Simulation summary

With DFT (PBE), we obtain for a (11-20) slab of rhombohedral TlVC2 (space group R3m) (5.2 Å thin film) a specific surface energy of 1.18 J/m².

With DFT (PBEsol), we obtain for rhombohedral Al2InGaO6 (space group R3) a volume of 9.7 A^3/atom.